HfCp2Cl2 adsorbed on hydroxylated monoclinic HfO2(-111), with 2.3 terminal OH and 2.3 bridging OH per nm², coverage 0.76 per nm², intact / r2SCAN+rVV10 (remark: not checked against measurements) / E$_{ads}$ (negative for stable adsorption): -1.62 eV
electron-impact fragmentation of RhBr$_{2}$ gas into the cation RhBr⁺ and the atomic anion Br⁻ / B2GP-PLYP-D3(BJ)//ωB97X-D3(BJ) (remark: not checked against measurements) / thermochemical reaction threshold ΔE(0 K): 7.93 eV
an isolated pair of neutral C and Ta atoms, lowest electronic state found / scalar-relativistic r2SCAN / energy of the highest occupied orbital at an internuclear distance of 0.5 Å: -2.55 eV / energy of the highest occupied orbital at an internuclear distance of 0.6 Å: -3.57 eV / energy of the highest occupied orbital at an internuclear distance of 0.7 Å: -3.72 eV / energy of the highest occupied orbital at an internuclear distance of 0.8 Å: -3.91 eV / energy of the highest occupied orbital at an internuclear distance of 0.9 Å: -3.26 eV / energy of the highest occupied orbital at an internuclear distance of 1 Å: -3.97 eV
amorphous Al$_{2}$O$_{3}$ with 7.2 OH/nm², reaction O-H* + Ru(EtCp)2 → O-Ru(EtCp)* + EtCpH (Ru(EtCp)2 = bis(ethylcyclopentadienyl)ruthenium) at a full inhibitor layer of butylphosphonic acid (bound by BuPO3H2 + OH* → PC4H10O3* + H2O; 5.4 per nm²), A = 1.11 nm² per cell / rev-vdW-DF2//r2SCAN+rVV10 (remark: not checked against measurements; from a constrained structure, not a true saddle; one patch of a glass that a learned potential made; the reference layer relaxed to a lower form; the slab has a lower form) / transition-state energy relative to the separated reactants: 12.08 eV / activation barrier from the adsorbed state: 12.75 eV / TS energy on the inhibited surface relative to that on the uninhibited surface, each at its best site: 11.14 eV
In-Ga-Zn oxide (amorphous, 5:1:3 metal atomic ratio), Zn atom (bonded to 4 O; 3.03 Å from the defect) at interstitial H (charge +1; as a hydroxyl; nearest metals Zn at 2.6 Å, In at 2.8 Å, Zn at 2.8 Å, In at 2.9 Å and Ga at 3.0 Å) / r²SCAN (remark: not checked against measurements; a learned potential made the glass; includes a lasting rearrangement of the glass; without the cell's charged background, about 0.2 eV higher per unit of positive charge; with the core hole its sign may differ) / initial-state Zn 1s core-level binding energy shift relative to the Zn average in the defect-free film: 0.01 eV / defect-induced initial-state shift in the Zn 1s binding energy of the same atom: 0.03 eV
Pt(111)/wz-Al$_{0.67}$Sc$_{0.33}$N(0001)/Pt(111) heterostructure under short-circuit conditions, 8 cation planes thick, ordered alloy with zigzag chains of the rarer cation, fcc Pt strained to fit the film, abrupt single-domain model, with Al in place of all the outermost cations at its top interface, at the top electrode / PBEsol with a finer k-mesh on r2SCAN+rVV10 geometries (remark: the same calculation in r2SCAN+rVV10 missed its lab check; includes any change in the interface's bonding) / Δφ$_{Bn}$ on switching P from pointing toward the electrode to pointing away from it: 0.04 eV
gaseous GeHCl, name: chlorogermylene / ωB97M-V//ωB97X-D3(BJ) / energy of the optimised cation relative to the vertically ionised molecule: -0.27 eV / anion relaxation energy (E$_{relaxed}$ − E$_{neutral}$ geometry): -0.17 eV
polar orthorhombic (Pca21) HfO2 with Ca on 3.12% of the cation sites and compensating vacancies on 1.56% of the O sites, (111) film at -1% biaxial strain, one quasi-random Hf31CaO63 cell, uniform polarization reversal through the tetragonal structure / r2SCAN+rVV10 / mean anion displacement between the two polarization states, relative to the cations: 0.548 Å / average effective charge carried by an anion during switching: -1.95 e
amorphous InGaZnO4 (cooled at 3 K/ps), hydroxyl's H at interstitial H (charge +1) / HSE06 on r2SCAN geometries (remark: such values missed their lab check, which had only other elements; a learned potential made the glass; some sites include a lasting rearrangement of the glass) / size of the quadrupole coupling C_Q of ²H (mean over the 3 sites where its O is bonded to 1 In, 1 Ga and 1 Zn): 0.237 MHz / arithmetic mean of the ²H C_Q magnitudes at the 3 sites where the O carrying the H is bound to 1 In and 1 Zn: 0.243 MHz / arithmetic mean of the ²H C_Q magnitudes at the 4 sites where the O carrying the H is bound to 1 In and 2 Zn: 0.221 MHz
gas-phase electron-impact dissociative ionization IBr + e⁻ → I⁺ + Br + 2e⁻ / ωB97M-V//ωB97X-D3(BJ) (remark: not checked against measurements) / thermochemical reaction threshold ΔE(0 K): 11.93 eV
the gas-phase dissociative electron attachment e⁻ + CHF2CHF2 → CHF2CF2⁻ + H, parent molecule: 1,1,2,2-tetrafluoroethane / CCSD(T)//ωB97X-D3(BJ) (remark: not checked against measurements) / thermochemical reaction threshold ΔE(0 K): 2.78 eV
yttrium carbide Y$_{2}$C$_{3}$ (space group I-43d), r2SCAN-relaxed structure / LAK + Boltzmann transport with a constant relaxation time (remark: the same calculation in r2SCAN missed its lab check on Hall coefficients for a constant mean free path) / low-field Hall coefficient R$_{0}$ at T = 295 K: 23.1 ×10⁻¹⁰ m³/C